Calculated properties

We ran r2SCAN on CuLaMgS$_{3}$(101) surface (P2$_{1}$/m) (outermost layer S, subsurface Mg) and found that its calculated gap at face is 0.66 eV.
When CsCuSe$_{3}$U(001) surface (Cmcm) (outermost layer half a plane of CsCuSe, subsurface Se) is calculated with r2SCAN+rVV10, the calculated gap at face is 0.00 eV.
We ran r2SCAN on N$_{3}$WY(100) surface (P2$_{1}$/m) (outermost layer N, subsurface Y) and found that its calculated gap at face is 1.75 eV.
When Ba$_{2}$O$_{3}$Pd(001) surface (Immm) (outermost layer O, subsurface Ba) is calculated with r2SCAN, the calculated gap at face is 0.29 eV.
We ran r2SCAN on monoclinic Mo$_{2}$O$_{8}$Zr(001) surface (C2/c) (outermost layer O, subsurface O and O) and found that its calculated gap at face is 3.17 eV.
We ran r2SCAN+rVV10 on ordered AlSb$_{0.25}$As$_{0.75}$(210) surface (P$\bar{4}$3m) (outermost layer half a plane of SbAs, subsurface Al) and found that its calculated gap at face is 0.06 eV.
When ordered Rb$_{0.5}$Li$_{0.5}$Br(001) surface (Cmcm) (outermost layer half a plane of Br, subsurface RbLiBr) is calculated with r2SCAN+rVV10, the calculated gap at face is 4.37 eV.
We ran r2SCAN+rVV10 on the (100) surface of As2S5 (Fdd2) (ending in S (out of AsS) over As (out of AsS) and S) and found that its calculated gap at face is 1.82 eV.
We ran r2SCAN+rVV10 on Ba$_{3}$GdInS$_{6}$(05$\bar{5}$4) surface (R$\bar{3}$c) (outermost layer S, subsurface S and S) and found that its calculated gap at face is 2.03 eV.
When GeS$_{8}$V$_{4}$(001) surface (I$\bar{4}$m2) (outermost layer 4 S, subsurface 2 V) is calculated with r2SCAN, the calculated gap at face is 0.14 eV.
We ran r2SCAN on the (110) surface of MgO (Fm-3m) (ending in half a plane of MgO over MgO) and found that its calculated gap at face is 3.88 eV.
When the (011) surface of CuV2O6 (P-1) (ending in O over V) is calculated with r2SCAN, the calculated gap at face is 1.35 eV.
We ran r2SCAN on CaFe2O4-type O$_{4}$SrY$_{2}$(100) surface (outermost layer half a plane of Sr, subsurface O) and found that its calculated gap at face is 2.69 eV.
We ran r2SCAN on B$_{5}$LaO$_{10}$Zn(10$\bar{1}$) surface (P2$_{1}$/c) (outermost layer O, subsurface O, B (out of BO$_{2}$), 2 O (out of BO$_{2}$), O, B, BO, Zn, B and LaO$_{3}$) and found that its calculated gap at face is 4.51 eV.
When FFeO$_{3}$Se(010) surface (P2$_{1}$/c) (outermost layer F (out of O$_{2}$F), subsurface half a plane of Fe, Se, O, O$_{2}$F, 2 O (out of O$_{2}$F) and O) is calculated with r2SCAN+U, the calculated gap at face is 2.50 eV.
We ran r2SCAN+rVV10 on As$_{2}$Ba$_{2}$S$_{5}$(100) surface (Pca2$_{1}$) (outermost layer S (out of AsS), subsurface As (out of AsS) and S) and found that its calculated gap at face is 1.19 eV.
We ran r2SCAN+U on the (01-12) surface of CrBO3 (R-3c) (ending in half a plane of BO over O) and found that its calculated gap at face is 1.45 eV.
We ran r2SCAN on La$_{2}$O$_{11}$Te$_{4}$(001) surface (C2/c) (outermost layer half a plane of O, subsurface Te) and found that its calculated gap at face is 3.42 eV.
We ran r2SCAN+U on CoO$_{6}$RuSr(11$\bar{2}$2) surface (P312) (outermost layer O, subsurface 2 O) and found that its calculated gap at face is 0.40 eV.